DFT results

W in Im-3m, freestanding 4.94 nm thick membrane with (110) surface orientation, made, 22-monolayer film, J ∥ [001], 300 K by DFT-r2SCAN (remark: not checked against measurements) -> ballistic conductance per width (Fermi level shifted by -0.2 eV) 56.1 G₀/nm, ballistic conductance per width (Fermi level shifted by -0.1 eV) 56.4 G₀/nm, ballistic conductance per width (Fermi level shifted by +0.1 eV) 63.0 G₀/nm, ballistic conductance per width (Fermi level shifted by +0.2 eV) 68.2 G₀/nm
Ag in Fm-3m, free-standing 1.19 nm thick (111) film, 5 atomic layers, with 6.9 F atoms/nm² adsorbed in an ordered layer on the top face, 300 K, current along [1-21] by RPBE on rescaled r2SCAN geometries (remark: not checked against measurements) -> ballistic conductance per width 10.9 G₀/nm, ballistic conductance per cross-sectional area 0.693 ×10¹⁵ S/m², ratio to the bulk's ballistic conductance per area 0.836, ratio to the bulk's conductivity (at the same constant relaxation time) 0.702, ratio to the clean film's ballistic conductance (along the same crystal direction) 0.820
Ta2N in P-3m1, freestanding 1.87 nm thick membrane with (01-11) surface orientation, made, 24 atomic layers thick, terminated on each side by Ta 0.18 Å above the next N plane before relaxation, current in the [11-2-3] direction at 300 K by DFT-r2SCAN (remark: not checked against measurements) -> ballistic conductance per width (Fermi level shifted by -0.2 eV) 11.3 G₀/nm, ballistic conductance per width (Fermi level shifted by -0.1 eV) 12.7 G₀/nm, ballistic conductance per width (Fermi level shifted by +0.1 eV) 15.2 G₀/nm, ballistic conductance per width (Fermi level shifted by +0.2 eV) 16.2 G₀/nm
RhAl in Pm-3m, freestanding 0.43 nm thick membrane with (111) surface orientation, made, 5 atomic planes, both outermost planes Al, [1-21] transport at 300 K by PBEsol on rescaled r2SCAN geometries (remark: not checked against measurements) -> ballistic conductance per width (Fermi level shifted by -0.2 eV) 6.16 G₀/nm, ballistic conductance per width (Fermi level shifted by -0.1 eV) 4.46 G₀/nm, ballistic conductance per width (Fermi level shifted by +0.1 eV) 4.11 G₀/nm, ballistic conductance per width (Fermi level shifted by +0.2 eV) 3.32 G₀/nm